First-principles data

Calculations on platinum tin telluride (PtSnTe) (Pca2<sub>1</sub>) with r2SCAN meta-GGA yield a formation energy from the elements of -0.57 eV atom⁻¹.

Calculations on a (032)-oriented surface of Cu<sub>2</sub>ZnSiS<sub>4</sub> (Pc) with r2SCAN meta-GGA (remark: may be polar) yield a surface energy per unit area of 0.49 J/m^2.

With r²SCAN+rVV10, we obtain for B8 AlAs a magnetic moment of 0.00 Bohr magnetons per atom.

Calculations on intermetallic Zr<sub>10</sub>Sn<sub>5</sub>Bi<sub>3</sub> (P-62m) with r²SCAN+rVV10 yield a formation energy from the elements of -0.64 eV atom⁻¹.

Calculations on a (013)-oriented surface of Bi<sub>4</sub>Se<sub>3</sub>S<sub>3</sub> (Pmc2<sub>1</sub>) with r²SCAN+rVV10 yield a surface energy per unit area of 0.37 J/m^2.

With r2SCAN meta-GGA, we obtain for hafnium germanide (Hf<sub>5</sub>Ge<sub>3</sub>) (P6<sub>3</sub>/mcm) a bulk modulus of 141 GPa.

With RPBE, we obtain for a (010)-oriented surface of yttrium nickel germanide (YNiGe<sub>2</sub>) (Cmcm) (slab: large) an adsorption energy of atomic hydrogen at the GGA-RPBE level of -0.07 eV.

Calculations on a (110)-oriented surface of hafnium titanium germanide (HfTi<sub>2</sub>Ge) (P4<sub>2</sub>/n) (slab: large) with BEEF-vdW, on RPBE's structures yield a H adsorption energy (BEEF-vdW) of -0.90 eV.

Calculations on the (010) surface of Y4Al4O11 (P1) with r2SCAN meta-GGA yield a surface energy per unit area of 1.59 J/m^2.

Calculations on the Si interstitial in 4H-ZnS with the study of a defect in DD-RSH-CAM (with r²SCAN's lattice and size correction) yield a depth of the defect donor level below the conduction band edge (DD-RSH-CAM functional) of 1.62 eV, a DD-RSH-CAM acceptor ionisation energy of the defect, measured from the valence band edge of 3.33 eV and a depth of the deepest CTL from the closest band edge (DD-RSH-CAM functional) of 1.62 eV.

With r2SCAN meta-GGA, we obtain for intermetallic La<sub>5</sub>GaSn<sub>2</sub> (I4/mcm) a ρ of 6.38 g/cm3, an energy relative to competing phases of 5 meV atom⁻¹, a cohesive energy of 4.37 eV atom⁻¹ and a density of states at the Fermi energy of 0.79 per eV per atom.

With r2SCAN meta-GGA, we obtain for a (010)-oriented surface of orthorhombic inverse perovskite Ca<sub>3</sub>GeO (Pnma) (remark: may be polar) a surface energy per unit area of 1.12 J/m^2.